Simulation summary

As measured, ZrH2 (I4/mmm) has a formation enthalpy of -164 kJ/mol, or -0.567 eV/atom (298 K, calorimetry). With DFT-PBE, we obtain for ε-zirconium(II) hydride an E_f of -0.6 eV per atom.
With r²SCAN+rVV10, we obtain for the sodium titanium vanadium selenide NaTi2VSe4 (P-3m1, No. 164) a magnetic moment of 0.0 μB per atom.
With DFT-r2SCAN, we obtain for the calcium manganese nitride Ca3Mn4N7 (P1, No. 1) a largest atomic magnetic moment of 3.18 Bohr magnetons and a Js of 0.97 T.
With r²SCAN+rVV10, we obtain for La1 P1 S4 Th2 (P21/c, No. 14) an E_f of -2.2 eV per atom.
Calculations on the scandium hafnium oxide Sc2Hf5O13 (P1, No. 1) with DFT-PBE yield an average volume per atom of 14 Å³/atom.
With DFT-HSE06, we obtain for the cesium bismuth fluoride CsBiF4 (P63/mmc, No. 194) a theoretical band gap of 6.2 eV.
With DFT-r2SCAN, we obtain for the lanthanum cerium aluminum oxide LaCeAl2O6 (R32, No. 155) (remark: the magnetic order is undecided) an E(lowest non-FM order) − E(FM) of -0.1 meV per magnetic atom.
Calculations on LaP5 (P21/m) with DFT-r2SCAN yield a crystallographic density Dx of 3.67 g/cm3, an energy relative to competing phases of -14 meV/atom and a cohesive energy (E_coh) of 4.17 eV per atom.